First-principles data

According to r2SCAN+rVV10, the etch step *AsH2 + *AsH → *As + AsH3(g) (AsH3 forming from AsH2 and a neighbouring AsH; once the site has reacted with 3 HCl) on clean GaAs(110) (in-plane cell area of 1.35 nm²) (remark: charges from the smooth valence density) has an AIM atomic charge of the reacting H at the TS geometry of 0.02 e.

At the r2SCAN+rVV10 level, the reaction OH* + EtOH → OEt* + H2O (surface group's replacement) on amorphous InGaZnO4 with 6.9 OH per nm² (1.16 nm² cell) (remark: one patch of a glass that a learned potential made; charges from the smooth valence density) shows a net charge on the reacting H atom from Bader analysis of the transition state of 0.70 e.

At the r2SCAN+rVV10 level, the reaction N-H* + N-Ti(NH2)3* → (N)2Ti(NH2)2* + NH3 (condensation; following N-H* + TiCl4 → N-TiCl3* + HCl and then N-TiCl3* + NH3 → N-TiCl2(NH2)* + HCl and then N-TiCl2(NH2)* + NH3 → N-TiCl(NH2)2* + HCl and then N-TiCl(NH2)2* + NH3 → N-Ti(NH2)3* + HCl; the grafted Ti is bonded to one NH and one NH2 of the surface) on AlN(10-10), with one NH2 on each top Al and one H on each top N (0.93 nm² cell) (remark: charges from the smooth valence density) shows a net charge on the reacting H atom from Bader analysis of the transition state of 0.48 e and a net charge on the reacting Ti atom from Bader analysis of the transition state of 2.15 e.

According to r2SCAN+rVV10, the reaction C5H5* + H* → CpH (ligand's removal by adsorbed hydrogen; following CpH → C5H5* + H*) on clean Cu(111) (surface supercell of 0.88 nm²) has a qB(reacting H, TS) of -0.09 e.